DFT results

Sb6Se4Te5 in C2/m, isolated sheet, 2 layers by HSE06+D3(BJ) -> E_vac − E_VBM 5.01 eV
Ta3Al2C in P4132, (001) face, 3.5 Å film by MS1 -> calculated electronic band gap 0.00 eV
Sr2TaN3 in C2/c, Se substituting for N (site 1 of 4), 1 in 12 by SCAN -> calculated largest spacing between adjacent energy levels near the Fermi level 1.813 eV, calculated electronic gap between occupied and empty levels 0.383 eV
Rh8CoNi in P2/m by HSE06 -> total magnetic moment per atom 0.50 μB per atom
YSc3Zn8 in P3m1 by r2SCAN -> lattice parameter a 5.282 Å, lattice constant c 8.504 Å
Ga3P2As in C2/m by r2SCAN -> ΔEf -0.34 eV/atom
Sr2Ag4BiSb3 in C222, As substituting for Sb (4-fold site), 1 in 9 by TM (remark: doubtful: it includes the strain energy of another functional's geometry) -> energy of substitution 0.13 eV
TiV2MoN4 in P3m1, neutral V vacancy (site 2 of 2), 32-atom cell, from the pure elements by PBEsol -> formation energy E_f 2.91 eV